Calculated properties

Compound & Space group & Functional & Remark & ΔE$_f$ [eV per atom] \\
\hline
SnCd$_4$Te$_5$ & R3m & r2SCAN & - & -0.43 \\
PbZnSeTe & P3m1 & PBEsol & - & -0.31 \\
Li$_2$Nb$_2$Se$_3$S & P3m1 & optB88-vdW & doubtful: it includes the strain energy of another functional's geometry & -1.22 \\
Fr3KBrCl3 & Amm2 & mBEEF & - & -2.14 \\
Ti$_2$W$_2$Cu$_3$ & P3m1 & r2SCAN+SOC & doubtful: it includes the strain energy of another functional's geometry & 0.07 \\
Sn$_2$GeSSe$_5$ & P3m1 & rVV10 & - & -0.23 \\
ZrPdSi & P$\bar{6}$2m & WC & doubtful: it includes the strain energy of another functional's geometry & -1.02 \\
CaAu5Si2 & Immm & r2SCAN & - & -0.33 \\